First-principles data

r2SCAN+U run on CaMnGe2O7 (C2) finished: electric field gradient (EFG) V_zz at calcium nuclei = -5.83 ×10²¹ V/m², electric field gradient asymmetry η at the calcium nucleus = 0.84, absolute value of the nuclear quadrupole coupling constant of calcium = 5.76 MHz, position of the highest-frequency peak in the calcium NQR spectrum = 1.14 MHz, electric field gradient (EFG) V_zz at manganese nuclei = -5.77 ×10²¹ V/m², electric field gradient asymmetry η at the manganese nucleus = 0.02
r²SCAN run on MnRhSi (Pnma) finished: electric field gradient (EFG) V_zz at manganese nuclei = -1.00 ×10²¹ V/m², electric field gradient asymmetry η at the manganese nucleus = 0.18, absolute value of the nuclear quadrupole coupling constant of manganese = 8.00 MHz, position of the highest-frequency peak in the manganese NQR spectrum = 2.38 MHz, electric field gradient (EFG) V_zz at rhodium nuclei = -1.99 ×10²¹ V/m², electric field gradient asymmetry η at the rhodium nucleus = 0.11
r2SCAN+rVV10 run on Y5Si2Sb2 (Cmce) finished: electric field gradient (EFG) V_zz at silicon nuclei = 2.73 ×10²¹ V/m², electric field gradient asymmetry η at the silicon nucleus = 0.10, electric field gradient (EFG) V_zz at antimony nuclei = -3.12 ×10²¹ V/m², electric field gradient asymmetry η at the antimony nucleus = 0.85, absolute value of the nuclear quadrupole coupling constant of antimony = 41.0 MHz, position of the highest-frequency peak in the antimony NQR spectrum = 11.1 MHz
r²SCAN run on Mo3B (Cmcm) finished: electric field gradient (EFG) V_zz at boron nuclei = 0.33 ×10²¹ V/m², electric field gradient asymmetry η at the boron nucleus = 0.21, absolute value of the nuclear quadrupole coupling constant of boron = 0.321 MHz, position of the highest-frequency peak in the boron NQR spectrum = 0.162 MHz
r2SCAN+rVV10 run on La4PN2Te2 (C2/m) finished: electric field gradient (EFG) V_zz at phosphorus nuclei = 10.8 ×10²¹ V/m², electric field gradient asymmetry η at the phosphorus nucleus = 0.16, electric field gradient (EFG) V_zz at nitrogen nuclei = -1.26 ×10²¹ V/m², electric field gradient asymmetry η at the nitrogen nucleus = 0.96, absolute value of the nuclear quadrupole coupling constant of nitrogen = 0.621 MHz, position of the highest-frequency peak in the nitrogen NQR spectrum = 0.614 MHz
r2SCAN+U run on VO2 (Pca21) finished: electric field gradient (EFG) V_zz at vanadium nuclei = 3.89 ×10²¹ V/m², electric field gradient asymmetry η at the vanadium nucleus = 0.73, absolute value of the nuclear quadrupole coupling constant of vanadium = 4.89 MHz, position of the highest-frequency peak in the vanadium NQR spectrum = 0.987 MHz
r²SCAN run on ScCrMnC2 (C2/m) finished: electric field gradient (EFG) V_zz at scandium nuclei = 4.68 ×10²¹ V/m², electric field gradient asymmetry η at the scandium nucleus = 0.08, absolute value of the nuclear quadrupole coupling constant of scandium = 24.9 MHz, position of the highest-frequency peak in the scandium NQR spectrum = 5.33 MHz, electric field gradient (EFG) V_zz at chromium nuclei = -5.25 ×10²¹ V/m², electric field gradient asymmetry η at the chromium nucleus = 0.96
r²SCAN run on Y3Ru2Tl (P4/mmm) finished: electric field gradient (EFG) V_zz at ruthenium nuclei = 2.57 ×10²¹ V/m², electric field gradient asymmetry η at the ruthenium nucleus = 0.00, absolute value of the nuclear quadrupole coupling constant of ruthenium = 28.6 MHz, position of the highest-frequency peak in the ruthenium NQR spectrum = 8.59 MHz, electric field gradient (EFG) V_zz at thallium nuclei = -10.9 ×10²¹ V/m², electric field gradient asymmetry η at the thallium nucleus = 0.00
r²SCAN run on La4ZrN5 (I4) finished: electric field gradient (EFG) V_zz at lanthanum nuclei = -9.12 ×10²¹ V/m², electric field gradient asymmetry η at the lanthanum nucleus = 0.84, absolute value of the nuclear quadrupole coupling constant of lanthanum = 45.4 MHz, position of the highest-frequency peak in the lanthanum NQR spectrum = 9.00 MHz, electric field gradient (EFG) V_zz at zirconium nuclei = 11.2 ×10²¹ V/m², electric field gradient asymmetry η at the zirconium nucleus = 0.00
r²SCAN run on K2(N3)Br (P4/mbm) finished: electric field gradient (EFG) V_zz at potassium nuclei = 0.191 ×10²¹ V/m², electric field gradient asymmetry η at the potassium nucleus = 0.00, absolute value of the nuclear quadrupole coupling constant of potassium = 0.279 MHz, position of the highest-frequency peak in the potassium NQR spectrum = 0.139 MHz, electric field gradient (EFG) V_zz at bromine nuclei = 0.74 ×10²¹ V/m², electric field gradient asymmetry η at the bromine nucleus = 0.36
r2SCAN+rVV10 run on W2SeS3 (P-6m2) finished: electric field gradient (EFG) V_zz at selenium nuclei = -6.78 ×10²¹ V/m², electric field gradient asymmetry η at the selenium nucleus = 0.00
r2SCAN+rVV10 run on C17H17N3OS (P-1) finished: electric field gradient (EFG) V_zz at oxygen nuclei = -13.1 ×10²¹ V/m², electric field gradient asymmetry η at the oxygen nucleus = 0.60, absolute value of the nuclear quadrupole coupling constant of oxygen = 8.08 MHz, position of the highest-frequency peak in the oxygen NQR spectrum = 2.29 MHz, electric field gradient (EFG) V_zz at sulfur nuclei = 16.1 ×10²¹ V/m², electric field gradient asymmetry η at the sulfur nucleus = 0.62
r²SCAN run on CaZnTeO5 (C2/c) finished: electric field gradient (EFG) V_zz at calcium nuclei = 5.60 ×10²¹ V/m², electric field gradient asymmetry η at the calcium nucleus = 0.00, absolute value of the nuclear quadrupole coupling constant of calcium = 5.53 MHz, position of the highest-frequency peak in the calcium NQR spectrum = 1.18 MHz, electric field gradient (EFG) V_zz at zinc nuclei = 3.63 ×10²¹ V/m², electric field gradient asymmetry η at the zinc nucleus = 0.34
r²SCAN run on Y3Ni2Au (P4/mmm) finished: electric field gradient (EFG) V_zz at nickel nuclei = 0.04 ×10²¹ V/m²
r²SCAN run on Tl2Ti(IO3)6 (R-3) finished: electric field gradient (EFG) V_zz at thallium nuclei = 3.81 ×10²¹ V/m², electric field gradient asymmetry η at the thallium nucleus = 0.00, electric field gradient (EFG) V_zz at titanium nuclei = -0.32 ×10²¹ V/m², electric field gradient asymmetry η at the titanium nucleus = 0.00, absolute value of the nuclear quadrupole coupling constant of titanium = 1.88 MHz, position of the highest-frequency peak in the titanium NQR spectrum = 0.403 MHz
r2SCAN+rVV10 run on CsRaP (Pnma) finished: electric field gradient (EFG) V_zz at phosphorus nuclei = 0.60 ×10²¹ V/m², electric field gradient asymmetry η at the phosphorus nucleus = 0.10